Computed values

Calculations on Pt2Si2Zn [C2/m] with PET-OMAD-S (machine-learned potential) yield a formation energy per atom of -0.54 eV atom⁻¹.
With GGA-PBEsol, we obtain for CNTi2W2 [I-4m2] a formation energy per atom of -0.66 eV atom⁻¹.
Calculations on Au4HfY [P4/mmm] with mBEEF (remark: doubtful: it includes the strain energy of another functional's geometry) yield a formation energy per atom of -0.84 eV atom⁻¹.
Calculations on HfNi2Cu [I-4m2] with LDA yield a formation energy per atom of -0.42 eV atom⁻¹.
Calculations on MgSiF6 (magnesium fluosilicate) [Fm-3m] with PET-MAD-S 1.6 (machine-learned potential) yield a formation energy per atom of -3.62 eV atom⁻¹.
With LDA, we obtain for AgS2Sc [P-4m2] (remark: doubtful: it includes the strain energy of another functional's geometry) a formation energy per atom of -1.15 eV atom⁻¹.
With HSE06, we obtain for C2Ge2TiV3 [P3m1] a formation energy per atom of -0.68 eV atom⁻¹.
Calculations on Sc3HgGa2 [P4/mmm] with r2SCAN+D3(BJ) yield a formation energy per atom of -0.64 eV atom⁻¹.